{"compound": "oxygen vacancy in amorphous gallium–tin–zinc oxide (Ga:Sn:Zn atomic ratio 1:2:4)", "system": "n = 12 electron-trap sites, E_F = E_CBM", "method": "hybrid DFT (HSE06)", "remark": "a learned potential made the glass; not checked against measurements", "share of sites whose stable charge is 0 [%]": 58, "share of sites whose stable charge is +2 [%]": 42}